| formula | space group | system | observed | method | result |
|---|---|---|---|---|---|
| Rb2VO2(AsO4) | P-1 | - | - | DFT (r2SCAN) | mean atomic volume 20.0 Å3/atom |
| TlCu2(CN)3 | Cm | - | - | DFT (r2SCAN) | formation energy from the elements 0.33 eV per atom |
| Br<sub>2</sub>ClV | Fddd | - | - | DFT (r2SCAN) | D<sub>calc</sub> 3.72 g cm⁻³; energy relative to competing phases -21 meV/atom; cohesive energy E<sub>c</sub> 3.49 eV per atom |
| K2MgCdBr6 | Pmn21 | - | - | G₀W₀@r2SCAN, before the exciton | calculated G0W0 band gap without excitonic effects 5.68 eV |
| BaBOF3 | Ama2 | - | - | hybrid DFT (HSE06) | calculated band-gap energy 8.01 eV |
| GeNa<sub>2</sub>S<sub>3</sub> | Cc | - | GeNa2S3 (monoclinic, P21/c): density 2.6 g/cm³ (calculated from lattice parameters, X-ray) | r2SCAN+rVV10 | D<sub>calc</sub> 2.64 g cm⁻³; energy relative to competing phases 26 meV/atom; cohesive energy E<sub>c</sub> 3.57 eV per atom |
| I<sub>6</sub>Na<sub>2</sub>Te | R-3 | - | - | rev-vdW-DF2 | D<sub>calc</sub> 4.50 g cm⁻³; energy relative to competing phases -11 meV/atom |
| EuFN<sub>3</sub> | Cmcm | - | - | DFT (r2SCAN) | calculated band-gap energy 0.40 eV |
| CuF<sub>3</sub>Li<sub>4</sub>O<sub>2</sub> | C2/m | - | - | hybrid DFT (HSE06) | calculated band-gap energy 2.83 eV |
| RbCoO2 | Ima2 | - | - | r2SCAN+U | maximum atomic magnetic moment μ<sub>max</sub> 2.72 Bohr magnetons; volume magnetization μ<sub>0M</sub> 0.00 T; energy by which FM order is favored over the best competing order -316 meV per magnetic atom |
| ordered Au<sub>3</sub>Se<sub>0.5</sub>S<sub>1.5</sub> | P1 | gap: HSE06 | - | the Bethe-Salpeter equation (on r2SCAN's bands, from HSE06's gap) | first optically allowed excitonic transition energy (using the HSE06 bandgap) 2.52 eV |
| FeB-type MnB | Pnma | transition: Curie | Curie-Weiss temperature 575 K | PBE force theorem | θ<sub>CW</sub> (magnetic force theorem) 1265 K; spin-wave bandwidth (magnetic force theorem) 476 meV; spin-wave stiffness constant (magnetic force theorem) 339 meV Å² |
| FeLiSe<sub>2</sub> | I-42d | spins: c | - | r2SCAN with spin-orbit coupling | E<sub>inv</sub> (r2SCAN, negative for inverted bands) 1.31 eV |
| GePt<sub>2</sub>Sc<sub>2</sub> | P4/mbm | - | - | DFT (r2SCAN) | total magnetic moment per atom 0.00 μ_B/atom |
| Br<sub>3</sub>Lu | P6<sub>3</sub>/mmc | - | - | HSE06+D3 | calculated band-gap energy 3.73 eV |
| Al<sub>4</sub>Cr<sub>2</sub>Sc | I4/mmm | - | - | DFT (r2SCAN) | shear elastic modulus 78 GPa; Young's modulus 181 GPa |